DFT results

Within G₀W₀@r²SCAN (with r²SCAN's spin-orbit coupling added), B2PSb (I-42d) is found to have a calculated G0W0+SOC direct band gap of 1.65 eV and a calculated minimum direct gap minus fundamental gap from G0W0 with spin-orbit coupling of 0.05 eV.

Within G₀W₀@r²SCAN (with r²SCAN's spin-orbit coupling added), Ga2GeN4Zn (Pc) is found to have a calculated G0W0+SOC direct band gap of 3.25 eV and a calculated minimum direct gap minus fundamental gap from G0W0 with spin-orbit coupling of 0.00 eV.

Within G₀W₀@r²SCAN (with r²SCAN's spin-orbit coupling added), BeTe (P63mc) is found to have a calculated G0W0+SOC direct band gap of 3.92 eV and a calculated minimum direct gap minus fundamental gap from G0W0 with spin-orbit coupling of 0.82 eV.

Ca3V2O8 (tricalcium divanadate) (C2/m) was studied in G₀W₀@r²SCAN, where its calculated G0W0+SOC direct band gap equals 6.15 eV and its calculated minimum direct gap minus fundamental gap from G0W0 with spin-orbit coupling equals 0.13 eV.

Al2As4MgSi (Pmn2_1) was studied in G₀W₀@r²SCAN (with r²SCAN's spin-orbit coupling added), where its calculated G0W0+SOC direct band gap equals 2.65 eV and its calculated minimum direct gap minus fundamental gap from G0W0 with spin-orbit coupling equals 0.27 eV.

NaCaI3 (R3c) was studied in G₀W₀@r²SCAN (with r²SCAN's spin-orbit coupling added), where its calculated G0W0+SOC direct band gap equals 6.02 eV and its calculated minimum direct gap minus fundamental gap from G0W0 with spin-orbit coupling equals 0.00 eV.

Na4SrBi2 (R-3m) was studied in G₀W₀@r²SCAN (with r²SCAN's spin-orbit coupling added), where its calculated G0W0+SOC direct band gap equals 0.60 eV and its calculated minimum direct gap minus fundamental gap from G0W0 with spin-orbit coupling equals 0.00 eV.

Within G₀W₀@r²SCAN (with r²SCAN's spin-orbit coupling added), Ba2FO4RbTi (I4/mcm) is found to have a calculated G0W0+SOC direct band gap of 6.17 eV and a calculated minimum direct gap minus fundamental gap from G0W0 with spin-orbit coupling of 0.08 eV.